Compound & Symmetry & System & Theory & Remark & Result \\
\hline
HfO$_{2}$(0 0 1) surface & Pbca & 15.3 Å slab & PBEsol & doubtful: it includes the strain energy of another functional's geometry & γ$_{surf}$ 1.8 J m-2 \\
NiAg$_{2}$Cu$_{2}$Al$_{5}$ & Cm & Sn substitutional on Al (next to 4 Ag, 1 Cu and 1 Ni), on 1 of 15 sublattice sites & PBEsol & - & unit-cell parameter a 12.21 Å; lattice constant b 4.084 Å; cell length c 7.283 Å; ⟨d⟩ from the doped site to its 6 NNs 2.703 Å; relative change in volume per atom 2.023 % \\
Al$_{3}$P$_{2}$As(11$\bar{2}$0) surface & P3m1 & 3.9 Å slab & PBEsol & - & ionisation energy 5.9 eV \\
Ge$_{4}$Si & Cm & Ga substitutional on Ge (site 1 of 8), on 1 of 24 sublattice sites & PBE & doubtful & substitution energy 0.2 eV \\
SnPt$_{2}$S$_{3}$Se$_{3}$ & P3m1 & neutral Sn self-interstitial, 36-atom host supercell, chemical potentials taken from the elemental phases & LDA & doubtful: it includes the strain energy of another functional's geometry & E$_{f}$ 0.3 eV \\
diamond cubic Si(1 1 0) surface & Fd$\bar{3}$m & film thickness: 5.8 Å, termination: H & PBEsol & doubtful: it includes the strain energy of another functional's geometry & E$_{surf}$ with the bulk solid and H$_{2}$ molecules as reference states 0.179 J m-2 \\
NbW3Se8 & Pmm2 & neutral Se vacancy (site 1 of 4), 24-atom cell & rVV10 & - & DOS within ~0.4 eV of E$_{F}$ 0.216 states/eV per atom \\
WMo$_{3}$SeTe$_{7}$ & P3m1 & neutral Mo vacancy (site 1 of 3), 36-atom simulation cell & r2SCAN & - & calculated electronic gap between occupied and empty levels 0.000 eV \\
Si$_{8}$GeCSn$_{6}$ & Cm & - & LAK & - & DOS within ~0.4 eV of E$_{F}$ 0.156 states/eV per atom \\
B1 VC & - & Mo substitutional on vanadium, on 1 of 16 sublattice sites & LDA & - & DOS within ~0.4 eV of E$_{F}$ 0.570 states/eV per atom \\
Bi$_{2}$Sb$_{2}$Se$_{3}$Te$_{3}$ & Cm & neutral Sb on the Bi site (next to 3 Se and 3 Te), 30-atom simulation cell & PBE+D3(BJ) & - & average outward relaxation of the first-neighbor shell around the defect -0.052 Å; maximum host-atom displacement 0.073 Å \\
MgCdZn$_{2}$Se$_{2}$S$_{2}$ & Cm & - & LDA & - & reciprocal of the direction-averaged inverse hole effective mass 0.319 m_e; enthalpy of mixing ΔH$_{mix}$ from the Cm end members MgCdZn$_{2}$Se$_{4}$ and MgCdZn$_{2}$S$_{4}$ 1.676 meV per atom \\
In$_{3}$Al$_{2}$P$_{2}$As$_{3}$(0 1 0) surface & Cm & 4.1 Å slab & PBEsol & - & ionisation energy 5.4 eV \\
V$_{6}$Bi$_{3}$Sb & R3m & - & PET-MAD-S 1.6 (machine-learned potential) & - & volume 19 Å^3/atom \\
wurtzite AlP & P63mc & - & PET-OMAD-S+D3(BJ) (machine-learned potential) & - & volume 20 Å^3/atom \\
WMoS4 & P-6m2 & neutral Mo interstitial, 24-atom cell & r2SCAN & doubtful: the moment doesn't fit the electron count, so bands are partly filled on this k-mesh & net magnetic moment of the simulation cell (spin only) 0.625 μ_B; largest atomic spin magnetic moment 0.286 μ_B \\